With r2SCAN meta-GGA, we obtain for an O atom (bonded to 1 Ga and 2 Zn; 3.61 Å from the defect) at an O vacancy (charge 0; the missing O was bonded to 3 In and 1 Zn; nearest metals In at 1.4 Å, In at 2.0 Å, In at 2.7 Å, Zn at 2.7 Å and Ga at 3.1 Å) in amorphous InGaZnO4 (cooled at 3 K/ps) (remark: not checked against measurements; a learned potential made the glass; it may ionize in a larger cell; with the core hole its sign may differ) an initial-state O 1s binding-energy shift (relative to its element's mean in the defect-free film) of -0.23 eV and an initial-state O 1s binding-energy shift (relative to the same atom without the defect) of 0.06 eV.